Computed values

Sc7Ge2Te2 in Imm2, (001) surface, ending in Te over 2 Sc by r2SCAN -> work function 3.58 eV
(0001) Zr$_3$Cu$_4$Si$_2$ surface in P$\bar{6}$2m, no. 189, top layer Cu$_3$Si$_2$, then Zr$_3$Cu by r2SCAN -> work function 4.90 eV
(010) Ta$_3$MnRu$_4$ surface in Pmmm, no. 47, top layer TaMnRu$_2$, then Ta$_2$Ru$_2$ by r2SCAN -> work function 4.62 eV
(110) Dy$_2$NiSn$_6$ surface in Cmmm, no. 65, top layer Sn, then Ni by r2SCAN -> work function 4.43 eV
(131) Li$_2$Ca$_3$N$_6$ surface in Pmma, no. 51, top layer half a layer of Li, then 2 Ca by r2SCAN -> work function 2.33 eV
(11$\bar{2}$0) PuRu$_3$B$_2$ surface in P6/mmm, no. 191, top layer half a layer of Ru, then PuRuB$_2$ by r2SCAN -> work function 3.95 eV
(101) V$_3$Au$_2$ surface in I4/mmm, no. 139, top layer V, then V by r2SCAN -> work function 3.71 eV
(101) Sr$_2$As surface in I4/mmm, no. 139, top layer Sr, then Sr and As by r²SCAN+rVV10 -> work function 2.74 eV